Calculated properties

BaSr2Al2As4 (space group C2/m) by r2SCAN+rVV10 → electron DOS effective mass 0.55 m₀, effective DOS Nc (T = 300 K) 1e+19 per cm³, energy offset of the second conduction band from the first 0.67 eV, mh* 0.50 m₀, density of states effective mass of holes 0.90 m₀, Nv at room temperature 2.2e+19 per cm³
(NH4)2TcCl6 (space group Fm-3m) by r2SCAN+rVV10 → electron DOS effective mass 3.0 m₀, effective DOS Nc (T = 300 K) 1.3e+20 per cm³, spacing of the two lowest conduction bands in the spin channel of the CBM 0.14 eV, mh* 2.3 m₀, density of states effective mass of holes 3.5 m₀, Nv at room temperature 1.6e+20 per cm³
Ba2ZnSnSe5 (space group Cmc2_1) by r2SCAN+rVV10 → electron DOS effective mass 0.22 m₀, effective DOS Nc (T = 300 K) 2.6e+18 per cm³, energy offset of the second conduction band from the first 0.46 eV, mh* 0.68 m₀, density of states effective mass of holes 0.82 m₀, Nv at room temperature 1.9e+19 per cm³
Na2Y2PaS6 (space group C2/m) by r2SCAN+rVV10 → electron DOS effective mass 1.3 m₀, effective DOS Nc (T = 300 K) 3.6e+19 per cm³, spacing of the two lowest conduction bands in the spin channel of the CBM 0.12 eV, energy separation to the opposite-spin conduction band minimum 0.11 eV, mh* 36 m₀, density of states effective mass of holes 11 m₀
(NH4)2SnF6 (space group P-3m1) by r2SCAN+rVV10 → electron DOS effective mass 0.62 m₀, effective DOS Nc (T = 300 K) 1.2e+19 per cm³, energy offset of the second conduction band from the first 4.15 eV, mh* 13 m₀, density of states effective mass of holes 19 m₀, Nv at room temperature 2e+21 per cm³
Sr3Ta6Si4O26 (space group P-62m) by r2SCAN → electron DOS effective mass 4.0 m₀, effective DOS Nc (T = 300 K) 2e+20 per cm³, energy offset of the second conduction band from the first 0.26 eV, mh* 13 m₀, density of states effective mass of holes 17 m₀, Nv at room temperature 1.8e+21 per cm³
Al5O3N3 (space group Pmm2) by r2SCAN → electron DOS effective mass 0.61 m₀, effective DOS Nc (T = 300 K) 1.2e+19 per cm³, energy offset of the second conduction band from the first 0.22 eV, mh* 2.8 m₀, density of states effective mass of holes 11 m₀, Nv at room temperature 9.2e+20 per cm³
K3Ac2NpS6 (space group C2/m) by r2SCAN+rVV10 → electron DOS effective mass 1.2 m₀, effective DOS Nc (T = 300 K) 3.1e+19 per cm³, spacing of the two lowest conduction bands in the spin channel of the CBM 0.01 eV, mh* 32 m₀, density of states effective mass of holes 13 m₀, Nv at room temperature 1.2e+21 per cm³